{"compound": "the reaction Mo(N(CH3)2)4(g) → Mo(s) + 4 HCN(g) + 4 H2(g) + 4 CH3(g)", "method": "RPBE//rev-vdW-DF2", "remark": "this method missed its lab check, putting depositions too far uphill", "electronic reaction energy [eV]": 11.36, "reaction free energy with each gas at 1 bar (200 °C) [eV]": 1.90, "reaction free energy with each gas at 1 bar (300 °C) [eV]": 0.27, "reaction free energy with each gas at 1 bar (400 °C) [eV]": -1.35}